In2Se5 (space group #87) was studied in PET-OMAD-S (machine-learned potential), where its VRH shear modulus G equals 19.48 GPa, its VRH-averaged elastic modulus E equals 44.94 GPa, its elastic tensor component C11 equals 51.96 GPa, its elastic tensor component C12 equals -2.22 GPa, its elastic tensor component C13 equals 7.21 GPa and its elastic tensor component C33 equals 71.47 GPa.
Within SevenNet-0 (machine-learned potential), TiIrRuSn (space group I-4m2) (remark: doubtful: it relaxed to a cell whose proportions differ from the given one's by over 8%) is found to have a formation energy from the elements of -0.56 eV per atom.